Computed values

Within r²SCAN, Hf4TaN5 in I4/m is found to have a bulk modulus B0 of 293 GPa.

Within r²SCAN, Y4MgCu in F-43m is found to have a bulk modulus B0 of 47 GPa.

Within r²SCAN, MnFeGa in P6_3/mmc is found to have a bulk modulus B0 of 148 GPa.

Li2Cd5O5 in Amm2 was studied in r²SCAN, where its bulk modulus B0 equals 83 GPa.

pseudobrookite-type Ga2TiO5 was studied in r²SCAN, where its bulk modulus B0 equals 188 GPa.

Ni6Al2B in Fm-3m was studied in r²SCAN, where its bulk modulus B0 equals 205 GPa.

Within LDA, NaBa3Ti5Ta3O21 in Cmc21 is found to have a bulk modulus B0 of 160 GPa.

tetragonal SiS2 was studied in r²SCAN, where its bulk modulus B0 equals 30 GPa.